At the DFT (r2SCAN) level, YHfAs2 [R-3m] shows an unscreened plasma frequency of 4.90 eV, a root mean square (RMS) electron velocity on the Fermi surface of 7.25 ×10⁵ m/s, a product of electrical resistivity ρ and carrier mean free path λ of 15.6 ×10⁻¹⁶ Ω m², a minimum unscreened plasma frequency of 4.77 eV, an ω_p,max of 4.96 eV and a ρλ along the most favorable axis of 15.3 ×10⁻¹⁶ Ω m².
At the DFT (r2SCAN) level, La8Ge5Te [I-4] shows an unscreened plasma frequency of 1.52 eV, a root mean square (RMS) electron velocity on the Fermi surface of 1.83 ×10⁵ m/s, a product of electrical resistivity ρ and carrier mean free path λ of 42.9 ×10⁻¹⁶ Ω m², a minimum unscreened plasma frequency of 1.38 eV, an ω_p,max of 1.77 eV and a ρλ along the most favorable axis of 33.1 ×10⁻¹⁶ Ω m².
According to DFT (r2SCAN), SrMg2AuGe [I4mm] has an unscreened plasma frequency of 4.65 eV, a root mean square (RMS) electron velocity on the Fermi surface of 7.34 ×10⁵ m/s, a product of electrical resistivity ρ and carrier mean free path λ of 17.5 ×10⁻¹⁶ Ω m², a minimum unscreened plasma frequency of 3.93 eV, an ω_p,max of 5.82 eV and a ρλ along the most favorable axis of 12.9 ×10⁻¹⁶ Ω m².
At the DFT (r2SCAN) level, VNiGa2 [P4/mmm] shows an unscreened plasma frequency of 3.30 eV, a root mean square (RMS) electron velocity on the Fermi surface of 4.07 ×10⁵ m/s, a product of electrical resistivity ρ and carrier mean free path λ of 19.8 ×10⁻¹⁶ Ω m², a minimum unscreened plasma frequency of 3.21 eV, an ω_p,max of 3.48 eV and a ρλ along the most favorable axis of 18.5 ×10⁻¹⁶ Ω m².
At the DFT (r2SCAN) level, BaNi5Sb2 [Immm] shows an unscreened plasma frequency of 2.98 eV, a root mean square (RMS) electron velocity on the Fermi surface of 2.64 ×10⁵ m/s, a product of electrical resistivity ρ and carrier mean free path λ of 15.9 ×10⁻¹⁶ Ω m², a minimum unscreened plasma frequency of 2.30 eV, an ω_p,max of 3.79 eV and a ρλ along the most favorable axis of 9.66 ×10⁻¹⁶ Ω m².
At the DFT (r2SCAN) level, Y3Ru [Pnma] shows an unscreened plasma frequency of 1.82 eV, a root mean square (RMS) electron velocity on the Fermi surface of 2.34 ×10⁵ m/s, a product of electrical resistivity ρ and carrier mean free path λ of 36.8 ×10⁻¹⁶ Ω m², a minimum unscreened plasma frequency of 1.68 eV, an ω_p,max of 1.94 eV and a ρλ along the most favorable axis of 32.7 ×10⁻¹⁶ Ω m².
According to DFT (r2SCAN), Y8P4Se3S [R-3m] has an unscreened plasma frequency of 4.35 eV, a root mean square (RMS) electron velocity on the Fermi surface of 7.11 ×10⁵ m/s, a product of electrical resistivity ρ and carrier mean free path λ of 19.3 ×10⁻¹⁶ Ω m², a minimum unscreened plasma frequency of 3.68 eV, an ω_p,max of 4.65 eV and a ρλ along the most favorable axis of 17.0 ×10⁻¹⁶ Ω m².
According to DFT (r2SCAN), BaGeN [C2/m] has an unscreened plasma frequency of 1.03 eV, a root mean square (RMS) electron velocity on the Fermi surface of 2.58 ×10⁵ m/s, a product of electrical resistivity ρ and carrier mean free path λ of 132 ×10⁻¹⁶ Ω m², a minimum unscreened plasma frequency of 0.50 eV, an ω_p,max of 1.41 eV and a ρλ along the most favorable axis of 76.6 ×10⁻¹⁶ Ω m².